DFT results

At the HSE06 level, the Oᵢ defect in bixbyite indium oxide (charge state +1, total spin 1/2, approximate point group C1) shows a sum of In atomic spin populations of -0.01 electrons and a sum of O atomic spin populations of 1.00 electrons.